First-principles data

Calculations on C14H14Cu2I2N4 (space group C2/c) with r2SCAN+rVV10 yield a shear modulus of 5.6 GPa, a Young's modulus of 14.9 GPa, a Poisson ratio of 0.33, a density of 2.47 g/cm³, a hydrostatic bulk modulus of 14.4 GPa and a universal anisotropy index of 2.5.
Calculations on La$_3$Zn$_4$Sn$_2$ (space group C2/m) with r²SCAN yield a resistivity times mean free path along worst axis of 75.8 ×10⁻¹⁶ Ω m².